{"formula": "one bismuth adatom on unsupported graphene with a 555–777 reconstructed divacancy", "xc": "r2SCAN+rVV10", "remark": "not checked against measurements; assumes that the spin changes freely", "barrier to pass through the sheet from where it lands [eV]": 8.59}
{"formula": "lone magnesium atom on a free-standing one-layer 1H-MoSe2 membrane with one missing Se atom in the top face", "xc": "rev-vdW-DF2 on r2SCAN+rVV10 geometries", "remark": "not checked against measurements; assumes that the spin changes freely", "barrier to pass through the sheet from where it lands (from above) [eV]": 4.22, "barrier to pass through the sheet from where it lands (from below) [eV]": 3.11}
{"formula": "W on free-standing pristine 1L h-BN under +6% biaxial strain (tensile)", "xc": "HSE06+rVV10 on r2SCAN+rVV10 geometries", "remark": "not checked against measurements; assumes that the spin changes freely", "barrier to pass through the sheet from where it lands [eV]": 1.96}
{"formula": "one Ru atom on free-standing monolayer 1H-MoS2 with Nb in place of one Mo", "xc": "r2SCAN+rVV10", "remark": "not checked against measurements; assumes that the spin changes freely", "barrier to pass through the sheet from where it lands [eV]": 3.36}
{"formula": "one Mn atom on defect-free freestanding single-layer 1T-HfSe2", "xc": "RPBE on r2SCAN+rVV10 geometries", "remark": "not checked against measurements", "barrier to pass through the sheet from where it lands [eV]": 1.82}
{"formula": "one niobium atom on an unsupported, defect-free monolayer of 1H-MoTe2", "xc": "rev-vdW-DF2 on r2SCAN+rVV10 geometries", "remark": "not checked against measurements; the top is a crossing of two electronic states; a trap on the path costs more to leave; assumes that the spin changes freely", "barrier to pass through the sheet from where it lands [eV]": 0.38}
{"formula": "individual Nb atom on a free-standing 1H-MoS2 membrane with a defect cut from its upper face by removing one Mo and three S atoms bonded to it", "xc": "RPBE on r2SCAN+rVV10 geometries", "remark": "not checked against measurements; a trap on the path costs more to leave; from below, a trap on the path costs more to leave; leaving the opening costs more", "barrier to pass through the sheet from where it lands (from above) [eV]": 1.43, "barrier to pass through the sheet from where it lands (from below) [eV]": 0.06}
{"formula": "one K atom on free-standing monolayer 1H-TaS2 with O in place of one S of the upper face", "xc": "rev-vdW-DF2", "remark": "not checked against measurements", "barrier to pass through the sheet from where it lands (from above) [eV]": 7.86, "barrier to pass through the sheet from where it lands (from below) [eV]": 7.64}